compound & system & method & remark & result \\
\hline
Ir/TaN/Ir sandwich with fcc (111) metal and a 15-plane, Ta-terminated B1 TaN(111) interlayer & listed from the bottom up, matched at 4:3:4 surface cells, strained by up to 0.7%, each crystal's close-packed rows turned from the last one's by 30° then 30°, the two leads aligned & r2SCAN & an idealized interface; a lower structure may exist & net Bader charge per area of the lower Ir -7.6 e/nm²; net Bader charge per area of the TaN 15.2 e/nm²; net Bader charge per area of the upper Ir -7.6 e/nm² \\
interface of fcc Ir(111) with overlying MnP-type NiSi(010) & listed from the bottom up, matched at 13:3 surface cells, strained by up to 2.6%, each crystal's close-packed rows turned from the last one's by 3° & r2SCAN & an idealized interface & net Bader charge per area of the lower Ir -5.8 e/nm²; net Bader charge per area of the upper NiSi 5.8 e/nm² \\
fcc Ir(111)/NaCl-type TiN(001) (4 atomic layers)/fcc Ir(111) stack & listed from the bottom up, matched at 16:11:16 surface cells, strained by up to 2.4%, each crystal's close-packed rows turned from the last one's by 4° then 4°, the two leads aligned & r2SCAN & an idealized interface; a lower structure may exist & net Bader charge per area of the lower Ir -2.5 e/nm²; net Bader charge per area of the TiN 5.0 e/nm²; net Bader charge per area of the upper Ir -2.5 e/nm² \\
fcc Ir(111) / one sheet of graphene / fcc Ir(111) junction & listed from the bottom up, matched at 13:16:13 surface cells, strained by up to 0.2%, each crystal's close-packed rows turned from the last one's by 14° then 14°, the two leads aligned, taking the sheet's zigzag rows & r²SCAN+rVV10 & an idealized interface; a layer is distorted or partly rebuilt; a lower structure may exist & net Bader charge per area of the lower Ir 0.9 e/nm²; net Bader charge per area of the graphene -1.8 e/nm²; net Bader charge per area of the upper Ir 0.9 e/nm² \\
fcc Ir(111) leads across roughly 10 Å of liquid-quenched W$_2$C & the lowest in energy of 3 small samples, listed from the bottom up, close-packed rows parallel, the two leads aligned & r2SCAN & a learned potential made the glass & net Bader charge per area of the lower Ir -3.9 e/nm²; net Bader charge per area of the W2C 8.1 e/nm²; net Bader charge per area of the upper Ir -4.2 e/nm² \\
fcc Ir(111)/NaCl-type TiC(001) (4 atomic layers)/fcc Ir(111) stack & listed from the bottom up, matched at 16:11:16 surface cells, strained by up to 1.3%, each crystal's close-packed rows turned from the last one's by 4° then 4°, the two leads twinned & r2SCAN & an idealized interface; a lower structure may exist & net Bader charge per area of the lower Ir -1.6 e/nm²; net Bader charge per area of the TiC 3.2 e/nm²; net Bader charge per area of the upper Ir -1.6 e/nm² \\